First-principles data

EuCo4P3 (P4/mmm), on the lattice of EuCu4P3 by SevenNet-0 (machine-learned potential) -> bulk modulus B$_0$ 30 GPa